Computed values

According to r2SCAN, Mg2Ru3Ga5 [C2/c, monoclinic] has a nearest-neighbour bond length d(Ru–Ga) of 2.47 Å and a nearest-neighbour bond length d(Mg–Ga) of 2.71 Å.
At the r2SCAN level, Na2TaPN4 [I-4, tetragonal] shows a nearest-neighbour bond length d(P–N) of 1.64 Å, a nearest-neighbour bond length d(Ta–N) of 1.92 Å and a nearest-neighbour bond length d(Na–N) of 2.47 Å.
At the r2SCAN+rVV10 level, Rb2LiPa2Se6 [C2/m, monoclinic] shows a nearest-neighbour bond length d(Pa–Se) of 2.80 Å, a nearest-neighbour bond length d(Li–Se) of 2.92 Å and a nearest-neighbour bond length d(Rb–Se) of 3.42 Å.
According to r2SCAN, CaPd3Ge [P4mm, tetragonal] has a nearest-neighbour bond length d(Pd–Ge) of 2.36 Å and a nearest-neighbour bond length d(Ca–Pd) of 3.01 Å.
At the r2SCAN level, Ba3AlSn2O9 [P-3m1, trigonal] shows a nearest-neighbour bond length d(Al–O) of 1.95 Å, a nearest-neighbour bond length d(Sn–O) of 2.06 Å and a nearest-neighbour bond length d(Ba–O) of 2.85 Å.
According to r2SCAN, NaCuPd2F8 [P-1, triclinic] has a nearest-neighbour bond length d(Cu–F) of 1.93 Å, a nearest-neighbour bond length d(Pd–F) of 1.95 Å and a nearest-neighbour bond length d(Na–F) of 2.20 Å.
At the r2SCAN+rVV10 level, KIrCl4 [C2/c] shows a nearest-neighbour bond length d(Ir–Cl) of 2.33 Å and a nearest-neighbour bond length d(K–Cl) of 3.01 Å.
According to r2SCAN, Nb2CoB2 [Cmmm, orthorhombic] has a nearest-neighbour spacing d(B–B) of 1.80 Å, a nearest-neighbour bond length d(Co–B) of 2.37 Å and a nearest-neighbour bond length d(Nb–B) of 2.39 Å.